First-principles data

Task: estimate the r2SCAN+rVV10 result for C4 Cl3 Co1 O4 Sn1 (space group R3).
Answer: average volume per atom 19.4 Å^3/atom

Task: estimate the r²SCAN result for RbNiO2 (space group I-42d).
Answer: average volume per atom 15.9 Å^3/atom

Q: What does r²SCAN give for Ga4 Pt1 Y1 (space group Cmcm)?
A: The ΔHf is -0.70 eV/atom.

Q: What does r2SCAN+D4 give for ScCl3 (scandium trichloride) (space group P63/m)?
A: The ρ is 2.33 g cm⁻³.
In experiments on ScCl3 (rhombohedral, R-3), the density is 2.39 g/cm³ (298 K, X-ray density).

Task: estimate the r²SCAN result for Al2 Mg3 Sn1 Yb3 (space group P-62m).
Answer: average volume per atom 24.8 Å^3/atom

Task: estimate the r²SCAN result for Al2 Be15 C11 Si2 (space group P3m1).
Answer: ρ 2.69 g cm⁻³ and energy of cohesion 5.49 eV/atom

Task: estimate the r2SCAN+U+rVV10 result for Mn2 O7 Si2 (space group Cm).
Answer: ΔHf -2.56 eV/atom

Task: estimate the r²SCAN result for EuPb (space group P4/mmm).
Answer: shear modulus G 24.1 GPa and elastic modulus 60 GPa